Formula & Symmetry & System & Functional & Result \\
\hline
CS2 & P42/mnm & at 0.5 GPa & r2SCAN+rVV10 & computed E$_g$^dir 3.000 eV \\
W$_2$ZrNbC$_4$ & Imma & ordered Imma structure with 62% unlike-atom pairs & MACE-MPA-0 (machine-learned potential) & transverse acoustic velocity v$_T$ in polycrystalline form 3.961 km/s; Debye temperature from elastic constants 586.9 K \\